Formula, System, Method, Remark, "log₁₀ of the equilibrium fractional surface coverage of the undissociated molecule at 250 °C, reactions excluded"
amorphous SiO2 with 4.1 OH per nm², "bis(ethylcyclopentadienyl)ruthenium adsorbed on a full inhibitor layer of trimethoxy(phenyl)silane (bound by SiPh(OMe)3 + H* → SiC8H11O2* + CH4O; 2.1 per nm²), less one molecule per cell,, 1.45 nm² cell, gas at 10 Pa", transition-state theory on optB88-vdW//r²SCAN+rVV10, not checked against measurements; one patch of a glass that a learned potential made; the reference layer relaxed to a lower form; the slab has a lower form; with estimated vibrations, -2.9
Ru(0001) (clean surface), "RuO4 adsorbed on a full inhibitor layer of trichloro(propyl)silane (bound by Si(nPr)Cl3 → SiC3H7Cl* + 2 Cl*; 1.3 per nm²), 1.57 nm² supercell, gas pressure 10 Pa", transition-state theory on r²SCAN+rVV10, not checked against measurements; with estimated vibrations, 0.0